DFT results

At the SevenNet-0 (machine-learned potential) level, rhombohedral Co3NiCu in R3m, rhombohedral shows a V/N of 11.1 Å^3/atom.

According to PBE, orthorhombic NbZrSi4 in F222, orthorhombic (pressure: 2.5 GPa) has a V/N of 15.4 Å^3/atom.

According to PBE, cubic BiPb2TaO6 in Fm-3m, cubic has a V/N of 15.9 Å^3/atom.

At the MACE-MPA-0 (machine-learned potential) level, RuFe2Ni in P4/mmm (at 15 GPa) shows a V/N of 11.5 Å^3/atom.